crystal  symmetry  functional  remark  result  experimental value
Bi2CaO4  C2/c, No. 15  the study of doping limits (r2SCAN, against HSE06's band edges)  -  n-type doping limit (E_CBM − EF) 0.77 eV; VBM-referenced Fermi energy at the hole-doping limit 1.42 eV  -
Fe5Sb2Te2  P42/m, No. 84  r2SCAN meta-GGA  -  magnetic moment 1.45 μ_B/atom  -
YBaGe  P4/nmm, No. 129  r2SCAN meta-GGA  -  ρ 4.99 g/cm3; atomization energy per atom 4.03 eV per atom; density of states at the Fermi level 0.246 per eV per atom  -
GaInAs2  Pmc21, No. 26  the study of doping limits (r2SCAN+rVV10, against HSE06's band edges)  -  n-type doping limit (E_CBM − EF) -0.69 eV  -
GaBe8Zn3Te12  P1, No. 1  r2SCANh  -  atomic volume 24.6 Å^3/atom  -
Sn3K2O7  Pnma, No. 62  r2SCAN meta-GGA  -  ρ 5.37 g/cm3; decomposition energy (negative if stable) -61 meV per atom; atomization energy per atom 4.50 eV per atom  -
ZnLi2Rb3AsTe2  Pmmn, No. 59  HSE06+D3  -  atomic volume 27.5 Å^3/atom  -
ZnHgSi2As4  I-4, No. 82  r2SCAN+rVV10  -  shear modulus 41 GPa; Young's modulus 105 GPa  -
Ba24CuHf5O36  P-1  r2SCAN0  the magnetic order is undecided  magnetic moment 0.02 μ_B/atom  -
Ti2ScN3  P4/nmm, No. 129  r2SCAN meta-GGA  -  ρ 5.02 g/cm3; decomposition energy (negative if stable) 25 meV per atom; atomization energy per atom 6.63 eV per atom; density of states at the Fermi level 0.37 per eV per atom  -
Nb5O4 (100)  I4/m, No. 87  DFT (PBEsol)  -  surface energy γ 0.99 J/m2  -
Pr4Ca3C2Br10  C2/m, No. 12  HSE06 hybrid DFT  4f levels left out  computed lowest direct bandgap 2.42 eV; computed electronic band gap Eg with SOC included 2.41 eV  -
BaMg27B48  P-62m  r2SCAN meta-GGA  -  enthalpy of formation -0.16 eV per atom  -
TiAlLaCaO6  Pc, No. 7  r2SCAN meta-GGA  -  ρ 5.24 g/cm3; decomposition energy (negative if stable) 7 meV per atom; atomization energy per atom 6.66 eV per atom  -
TcTl7P8O16F16  C2/m, No. 12  HSE06 hybrid DFT  -  computed energy gap 0.35 eV  -
PdRhBa2 (0001)  R-3m, No. 166  r2SCAN meta-GGA  -  surface energy γ 0.09 J/m2  -
Cd(NH3)F2  R3m  r2SCAN+D4  -  atomic volume 9.7 Å^3/atom  -
W2TaTi (110)  Fm-3m, No. 225  r2SCAN meta-GGA  -  surface energy γ 2.81 J/m2  -
Zn3Ru5Mo2  Cmcm, No. 63  r2SCAN meta-GGA  -  ρ 10.60 g/cm3; decomposition energy (negative if stable) 92 meV per atom; atomization energy per atom 4.74 eV per atom; density of states at the Fermi level 0.68 per eV per atom  -
Sn2TiMg2Se8 (010)  P212121, No. 19  r2SCAN meta-GGA  -  surface energy γ 0.20 J/m2  -
SrB5C2N3  Cmcm, No. 63  HSE06 hybrid DFT  -  computed lowest direct bandgap 1.65 eV; computed electronic band gap Eg with SOC included 1.57 eV  -
WLi2O4-I  -  HSE06 hybrid DFT  -  computed energy gap 6.77 eV  optical gap 4.1 eV (direct-transition Tauc fit, Kubelka-Munk Tauc plot)
Mo3S4  R-3, No. 148  r2SCAN meta-GGA  -  bulk modulus B0 70 GPa  -
Re5Ge3  I4/mcm, No. 140  r2SCAN meta-GGA  -  magnetic moment 0.00 μ_B/atom  -